Computed values

[DFT-r2SCAN] B27 TiSi: bulk modulus = 155 GPa
[DFT-r2SCAN] RhYGe2 [Pnma]: volume = 18.0 Å³ per atom
[r2SCAN+rVV10] PdTeCl [C2/m]: density = 5.50 g/cm³, energy above competing phases = 67 meV/atom, cohesive energy = 3.27 eV/atom
[DFT-r2SCAN] MnPdAs [P-62m] (remark: the magnetic order is undecided): magnetisation = 0.98 T, size of the spin polarisation at Fermi level = 75 %, lead of parallel spins over the best other order = 4 meV per magnetic atom